DFT results

Compound, Space group, lab value, Method, Mass density [g/cm^3]
ordered Ba0.5Ca0.5TiN2, P4mm, -, r²SCAN, 4.63
tungsten violet oxide, P2/m, "density 7.78 g/cm³ (monoclinic, X-ray density)", r2SCAN+U, 7.66
CaBaF5, Pmmm, -, r²SCAN, 4.44
BiGaSnO5, C2/c, -, r²SCAN, 7.44